Calculated properties

formula	method	remark	CBO [eV]
Ge7Sn on Ge under a strain of −0.5%	VASP (PBE)	positive if it keeps its carrier in the second material	-0.236